DFT results

EAM (force field) predicts that the (11-20) surface plane of trigonal Co2 Cu4 Ni1 Pt1 (space group #156) (5.1 Å film) has a surface energy of 2.1 J m-2.
GGA-PBEsol predicts that a H dopant on an O site (H_O) (site 4 of 8) in monoclinic silicon dioxide (space group #12) (1 in 24) has a computed largest eigenvalue gap in the neighborhood of the Fermi level of 3.593 eV and a computed HOMO-LUMO gap of 0.938 eV. Measurements on undoped SiO2 (α-quartz, P3121) find a band gap of 8.9 eV.
r2SCAN+rVV10 gives trigonal As5 Ga4 In2 P1 (space group #156) a heat of formation of -0.4 eV per atom.
r²SCAN gives a neutral missing Ga atom (V_Ga) (site 4 of 4) in triclinic As6 Ga4 In3 P1 (space group #1) (28-atom cell) (remark: doubtful: the moment doesn't fit the electron count, so bands are partly filled on this k-mesh) a total magnetic moment per cell of 0.556 μB and a max. atomic spin moment ms of 0.104 μB.
r²SCAN gives the (001) surface plane of monoclinic K1 O3 Tc1 (space group #11) (19.6 Å film) (remark: doubtful: it includes the strain energy of another functional's geometry) a surface energy of 0.1 J m-2.
PET-MAD-S 1.6 (machine-learned potential) predicts that Li2ZnCdAs2 (space group P-4m2) has a volume of 19 Å3/atom.
GGA-PBEsol predicts that the (110) surface plane of monoclinic Co2 Ni1 Ru2 Si10 (space group #12) (9.1 Å film) has a vacuum work function of 4.9 eV.
GGA-PBEsol gives a neutral Al-on-Ca antisite defect (Al_Ca) in tetragonal Ag1 Al6 Ca1 (space group #123) (32-atom cell, from the pure elements) an energy of formation of 2.4 eV.